First-principles data

Formula & Case & Theory & Remark & Result \\
\hline
α-cristobalite SiO2(101) with 4.9 NH2 per nm² & etch step (*O)2SiF2 + H2O(g) → (*O)SiF2(OH) + *OH (H2O breaking the Si-O back bond; once the site has reacted with 1 HF), 1.63 nm² cell & transition-state theory on rev-vdW-DF2//r2SCAN+rVV10 & r2SCAN+rVV10 missed its lab check on barriers; the surface is metastable, as it has a lower form & log10(r/s⁻¹) for barrier crossing per vacant site from the gas at 1 Torr and 25 °C -11.6; log10(r/s⁻¹) for barrier crossing per vacant site from the gas at 1 Torr and 250 °C -6.0; log10(r/s⁻¹) for barrier crossing per vacant site from the gas at 1 Torr and 600 °C -2.9; log10 of the elementary-step rate constant in s⁻¹ from the adsorbed state at T = 25 °C -8.3; log10 of the elementary-step rate constant in s⁻¹ from the adsorbed state at T = 250 °C 0.0; log10 of the elementary-step rate constant in s⁻¹ from the adsorbed state at T = 600 °C 4.3 \\
H-passivated Ge(111), one H per top Ge & reaction Ge-H* + TiCl4 → Ge-TiCl3* + HCl (ligand exchange on a hydrogen-ended surface), periodic surface cell, 1.25 nm² & transition-state theory on r2SCAN+rVV10 & not checked against measurements & log10(rate/s⁻¹) per free site from the gas at 1 Torr, 100 °C -16.4; log10(rate/s⁻¹) per free site from the gas at 1 Torr, 200 °C -12.6; log10(rate/s⁻¹) per free site from the gas at 1 Torr, 300 °C -10.1; log10(rate/s⁻¹) per free site from the gas at 1 Torr, 400 °C -8.3; log10 k_ads→TS (k in s⁻¹) at 100 °C -8.8; log10 k_ads→TS (k in s⁻¹) at 200 °C -4.3 \\
I/Si(100)-(2×1) with I-Si-Si-I dimers & etch step (*Si)2(*SiI)SiI + H2O(g) → (*Si)2SiI(OH) + *SiHI (H2O breaking the Si-Si dimer bond), supercell cross-section 1.18 nm² & transition-state theory on RPBE//r2SCAN+rVV10 & r2SCAN+rVV10 missed its lab check on barriers; a higher saddle may lie on the way; a lower path may exist; includes the strain of a crowded layer & log10(r/s⁻¹) for barrier crossing per vacant site from the gas at 1 Torr and 25 °C -43.9; log10(r/s⁻¹) for barrier crossing per vacant site from the gas at 1 Torr and 250 °C -24.1; log10(r/s⁻¹) for barrier crossing per vacant site from the gas at 1 Torr and 600 °C -13.3 \\